First-principles data

| compound | space group | theory | remark | result |
|---|---|---|---|---|
| Au1 La2 Rh1 Zn1 | P2_1/m, #11 | r²SCAN | - | per-atom electron population of the occupied La(5d) states 2.2; EF-referenced center of mass of the occupied La 5d partial DOS -2.31 eV; per-atom electron population of the occupied La(4f) states 0.2; EF-referenced center of mass of the occupied La 4f partial DOS -2.03 eV; per-atom electron population of the occupied Rh(4d) states 8.3; EF-referenced center of mass of the occupied Rh 4d partial DOS -2.64 eV |
| Ag2 Bi4 Sr3 | C2/m, #12 | r²SCAN+rVV10 | - | elastic stiffness constant C44 4.5 GPa; elastic stiffness constant C55 22.7 GPa; elastic stiffness constant C66 22.7 GPa; elastic stiffness constant C15 5.3 GPa; elastic stiffness constant C25 -1.9 GPa; elastic stiffness constant C35 -6.6 GPa |
| Au1 Br1 Cs2 | P4/mmm, #123 | r²SCAN+rVV10 | - | Cs–Br nearest-neighbor distance 3.66 Å; Cs–Au nearest-neighbor distance 3.67 Å |
| Cr1 Ni14 Ta1 | P4/mmm, #123 | r²SCAN | - | Vzz(Ta) -4.18 ×10²¹ V/m²; EFG asymmetry (Ta) 0.00; magnitude of e²qQ/h at the Ta site 320 MHz; highest zero-field quadrupole resonance frequency of the Ta nuclei 68.7 MHz; Vzz(Cr) 1.56 ×10²¹ V/m²; EFG asymmetry (Cr) 0.00 |
| Ag2 Au6 Si1 | P-62m, #189 | r²SCAN | - | Au–Si nearest-neighbor distance 2.58 Å; Ag–Au nearest-neighbor distance 2.83 Å |
| CrSi2-type WAl2 | - | r²SCAN | - | bare conduction-electron plasma energy Ep 2.75 eV; smallest principal Drude plasma energy ħω_p 2.70 eV; lowest plasmon energy 19.99 eV; plasmonic quality factor −ε1/ε2 at 633 nm 0.02; solar-weighted absorptance of an optically thick sample 49 %; visible light transmittance of a 10 nm film 39 % |
| Cl6 Hg1 Ir1 Tl1 | P312, #149 | r²SCAN+rVV10 | - | mean Bader charge on thallium atoms 0.79 e; mean Bader charge on mercury atoms 0.90 e; mean Bader charge on iridium atoms 1.09 e; mean Bader charge on chlorine atoms -0.46 e |
| K2UZrS6 | P21/c | r²SCAN+rVV10 | - | E_form -1.55 eV/atom |
| BaMgSnTe3 | P21/m | r²SCAN+rVV10 | - | per-atom electron population of the occupied Ba(5p) states 6.0; barycentre of the filled part of the Ba 5p band referenced to the valence band edge Ev -13.54 eV; per-atom electron population of the occupied Sn(5s) states 1.9; barycentre of the filled part of the Sn 5s band referenced to the valence band edge Ev -5.48 eV; per-atom electron population of the occupied Sn(5p) states 1.9; per-atom electron population of the occupied Te(5s) states 1.8 |
| Cr2ReO6 | P42/mnm | r²SCAN+U | - | electron eff. mass (ab plane) 0.82 mₑ |
| C1 Cr1 V1 | P2_1/c, #14 | r²SCAN | - | elastic stiffness constant C11 371 GPa; elastic stiffness constant C12 94.5 GPa; elastic stiffness constant C13 116 GPa; elastic stiffness constant C22 367 GPa; elastic stiffness constant C23 121 GPa; elastic stiffness constant C33 399 GPa |
| Cu1 Pd1 Ti1 Zn1 | F-43m, #216 | r²SCAN | - | per-atom electron population of the occupied Zn(3d) states 10; EF-referenced center of mass of the occupied Zn 3d partial DOS -7.30 eV |
| Br1 Cl1 Cs2 F8 | Immm, #71 | r²SCAN | - | average Bader volume per Cs atom 34.7 Å^3; average Bader volume per Br atom 20.1 Å^3; average Bader volume per Cl atom 13.6 Å^3; average Bader volume per F atom 15.5 Å^3 |
| La5Pt2In | I4/mcm | r²SCAN | - | La–Pt nearest-neighbor distance 3.06 Å; La–In nearest-neighbor distance 3.49 Å |
| Sc4 Zn11 Zr9 | Cmmm, #65 | r²SCAN | - | Zr–Zn nearest-neighbor distance 2.85 Å; Sc–Zn nearest-neighbor distance 2.89 Å; Sc–Zr nearest-neighbor distance 2.92 Å |
| Br2 Ca2 Hg1 O2 | C2/m, #12 | r²SCAN | - | E above hull 0.0 meV/atom; cohesive energy of the solid 3.98 eV/atom; ρ_calc 5.29 g/cm³; SOC-corrected formation energy -2.124 eV/atom |
| C2 Cr1 Mn1 Sc1 | C2/m, #12 | r²SCAN | - | density of states at the Fermi energy 0.31 per eV per atom |
| Al2 Fe1 Rh1 | P4/mmm, #123 | r²SCAN | metallic, and in good metals electrons carry most of the heat | B/G ratio 1.65; longitudinal sound velocity 6.59 km s⁻¹; shear-wave speed cs 3.82 km s⁻¹; mean sound velocity vm 4.24 km s⁻¹; characteristic Debye temperature Θ 537 K; minimum lattice thermal conductivity 1.4 W/mK |
| Ca4 Mn1 O5 | I4/m, #87 | r²SCAN+U | - | E_form -3.01 eV/atom |
| Hf1 Pd2 Ti1 | P4/mmm, #123 | r²SCAN | - | Hf–Pd nearest-neighbor distance 2.84 Å; Ti–Pd nearest-neighbor distance 2.84 Å |
| C5H3NOS | P2_1/c, #14 | r²SCAN+rVV10 | - | modulus of rigidity (G) 5.8 GPa; Young's modulus E 15.2 GPa; Poisson's ratio σ 0.30; ρ_calc 1.56 g/cm³; incompressibility K 11.0 GPa; A^U 5.9 |
| S6 Si1 Ta3 | P6_3/mcm, #193 | r²SCAN | - | density of states at the Fermi energy 0.25 per eV per atom |
| F3 Rh1 | R-3c, #167 | r²SCAN + SOC | - | SOC-corrected r2SCAN band gap 1.36 eV |
| Hf1 Ni7 P2 | I4/mmm, #139 | r²SCAN | - | interband imaginary permittivity ε″ at 0.5 eV 27; interband imaginary permittivity ε″ at 0.75 eV 26; interband imaginary permittivity ε″ at 1 eV 24; interband imaginary permittivity ε″ at 1.25 eV 25; interband imaginary permittivity ε″ at 1.5 eV 34; interband imaginary permittivity ε″ at 2 eV 24 |